r2SCAN with a full core hole predicts that an O atom (neighbours Zn at 1.87 Å (which has 4 O), Ga at 1.90 Å (5 O), In at 2.12 Å (6 O)) in amorphous InGaZnO4 (cooled at 3 K/ps) (defect-free, quenched sample 3, 1 eV broadening, energy scale calibrated to ZnO's measured peak) (remark: such values missed their lab check; a learned potential made the glass) has an O K-edge absorption threshold (taken at a cross-section of 0.25 Mb) of 531.80 eV, a center of gravity of the O K-edge absorption from 528 to 548 eV of 538.77 eV, an O K-edge NEXAFS peak position (1st of 3) of 533.7 eV, an energy of the 2nd of 3 maxima in the oxygen K-edge X-ray absorption spectrum of 537.3 eV and an oxygen K-edge NEXAFS peak position (3rd peak out of 3) of 546.8 eV.